Computed values

[hybrid DFT (HSE06)] HfAsO4F (space group No. 12), Cl_O (site 1 of 3), 1 of 16 replaced: calculated maximum gap around the Fermi energy = 2.278 eV, calculated E_LUMO − E_HOMO = 2.064 eV, total spin moment per cell = 1 μB, maximum atom-resolved spin moment = 0.284 μB
[PET-OMAD-S (machine-learned potential)] Rh4Cu (space group No. 166): lowest zone-centre optic mode frequency (negative when imaginary) = 80.55 1/cm
[DFT (r2SCAN)] La14AlSn (space group P4/mmm), neutral La vacancy (site 2 of 5), 32-atom cell: N(E) within ~0.4 eV of EF = 1.343 states/eV per atom
[DFT (r2SCAN)] Ir3Co(100) slab (space group No. 139), t_film = 3.7 Å: surface energy σ = 2.86 J/m2
[hybrid DFT (HSE06)] CaH2PbO2Br2 (space group No. 8), S_O (3-fold site), 1 of 8 replaced (remark: doubtful: it relaxed to a cell whose proportions differ from the given one's by over 8%): energy of substitution = 2.83 eV
[BEEF-vdW] TiTaMo3 (space group Fmm2), (110) surface, 10.4 Å film (remark: doubtful: it includes the strain energy of another functional's geometry): surface energy σ = 2.84 J/m2
[HSE06+D3(BJ)] Ti2Sn3Se10 (space group No. 2), Ge_Sn (site 2 of 2), 1 of 6 replaced (remark: doubtful: it includes the strain energy of another functional's geometry): energy of substitution = 0.82 eV
[SOGGA] CoPt2Ni2 (space group R3m), neutral Pt vacancy (next to 3 Ni and 9 Pt), 35-atom cell, from the pure elements (remark: doubtful: it includes the strain energy of another functional's geometry): defect formation enthalpy ΔHf = 1.73 eV
[DFT (PBEsol)] LuFe4B (space group P6/mmm), P substituting for B, 1 in 6: cell parameter a = 4.919 Å, cell length c = 6.995 Å, average of the 6 shortest interatomic distances from the doping site = 2.178 Å, lattice volume change on a per-atom basis = 1.393 %
[DFT (PBEsol)] TiAl6 (space group C2/m), (100) surface, 14.2 Å film: N(E) within ~0.2 eV of EF = 0.575 states/eV per atom
[DFT (r2SCAN)] LaAg (space group No. 62): N(E) within ~0.4 eV of EF = 0.929 states/eV per atom
[DFT (r2SCAN)] Ta4Ir (space group I4/m), (101) surface, 9.0 Å film: electron work function = 3.57 eV